Crystal  Symmetry  System  Functional  Remark  Calculated band-gap energy at 0% tensile elongation [eV]  Calculated band-gap energy at 1% tensile elongation [eV]  Calculated band-gap energy at 2.5% tensile elongation [eV]  Calculated band-gap energy at 5% tensile elongation [eV]  Calculated band-gap energy at 7.5% tensile elongation [eV]  Calculated band-gap energy at 10% tensile elongation [eV]
aluminum arsenide  F4̄3m  under uniaxial tension along [210], all other stress components relaxed  r²SCAN  on a k-mesh that may miss the band edges  1.81  1.76  1.67  1.49  1.28  1.08